First-principles data

r2SCAN+rVV10 predicts that a surface Ti atom (bonded to H and 8 Si, and to C and In of the adsorbate; level with the adsorbate-free surface's top heavy atom) beside reacted InMe3 (split into C2H6In (on Si and Ti) and CH3 (on Si)) on pristine C54 TiSi2(001) (adsorbed at an areal density of 0.64/nm²) (remark: the thin slab distorts; the surface is metastable, as it has a lower form; other products may be lower) has a bond length Ti-H of 2.12 Å, a shortest bond length Ti-Si of 2.57 Å, a longest bond length Ti-Si of 3.07 Å, a bond length Ti-C (to the adsorbate) of 2.46 Å and a bond length Ti-In (to the adsorbate) of 2.97 Å.
r2SCAN+rVV10 gives a surface Ti atom (bonded to H and 5 N; 0.1 Å below the adsorbate-free surface's top heavy atom; one of 2 alike) beside intact adsorbed SiH4 on clean TiN(100) slab (adsorbed at an areal density of 0.86/nm²) a bond length Ti-H of 1.95 Å, a shortest bond length Ti-N of 2.03 Å and a longest bond length Ti-N of 2.21 Å.